Within r2SCAN+rVV10, CaYbNi4 in F-43m is found to have a ΔHf of -0.21 eV per atom.

Within r²SCAN, AlRuTh in P-62m, #189 is found to have a density of 9.89 g/cm³, an E_compound − E_competing phases of 23 meV/atom, a cohesive energy Ec of 5.93 eV per atom and a DOS(EF) of 0.89 per eV per atom.

Within r2SCAN, of the electrons alone, at long wavelengths, Hg2PCl2 in C2/m, #12 is found to have a refractive index of 2.516 and a Δn of 0.137.

Within PBEsol, ⅔ Sb + ⅓ H on Ge(111) at +0.7% strain (remark: counted from the hydrogen-terminated face) is found to have a surface stress change Δτ of -0.500 N/m.

Within r²SCAN, SiO2: α-quartz with 1 B and 2 N added, and 1 O and 1 Si removed, structure c74516 is found to have an E − E_start of -2.42 eV.

Within r²SCAN, a (100)-oriented surface of HfNF in Pbcm, #57 is found to have an ionization potential of 7.81 eV.

Within r²SCAN, CaPdH2 in P4/mmm is found to have a density of 5.14 g/cm³, an E_compound − E_competing phases of 12 meV/atom, a cohesive energy Ec of 3.32 eV per atom and a DOS(EF) of 0.25 per eV per atom.

Within VASP (mBJ), a 1-µm-thick Al2AsP layer doped at 1 × 10¹⁵ cm⁻³ (remark: an upper limit) is found to have a log10(J_tunnel) at VBR of -20 A/cm².

Ni7Y2Ca3 in P-3m1, #164 was studied in r²SCAN, where its net spin moment equals 0.00 Bohr magnetons per atom.

WAlGaO6 in P312, #149 was studied in r2SCAN+rVV10, where its ΔHf equals -2.54 eV per atom.

Within our DFT code (PBEsol with a tuned U), h⁺ in MgO at +0.5% and +0.5% strain is found to have an energy gain upon self-trapping of 0.299 eV, a hopping barrier of 0.390 eV and an optical trap depth E_opt of 1.90 eV.

Within r2SCAN+rVV10, ScAlF6 in R-3 is found to have a calculated energy gap of 7.61 eV.